## one Sr atom on a free-standing 1H-MoSe2 monolayer with an Se tetravacancy, two adjacent sites vacant in both the top and bottom faces, at its adsorption site
r²SCAN+rVV10 results
Bader charge of Sr: 1.50 e
Hirshfeld moment of Sr: 0.16 μB
net spin moment: 2 μB
shortest Sr-Se distance: 2.92 Å
shortest Sr-Mo distance: 3.18 Å

## one Sr atom on free-standing graphene with a divacancy whose 4 rim atoms are replaced by N and O in turn, where it lands
r²SCAN+rVV10 results
Bader charge of Sr: 1.62 e
Hirshfeld moment of Sr: 0.00 μB
net spin moment: 0.0 μB
shortest Sr-N distance: 2.37 Å
shortest Sr-O distance: 2.41 Å
shortest Sr-C distance: 2.87 Å

## monoclinic HfO2 (P21/c), N on O's site next to Sr on Hf's site, charge -1, on the O site with 3 Hf at 2.04 to 2.14 Å, atom: Sr with 6 O at 2.27 to 2.64 Å and 1 N at 2.68 Å, part of the defect
r²SCAN results
Bader charge of Sr (ground state): 1.60 e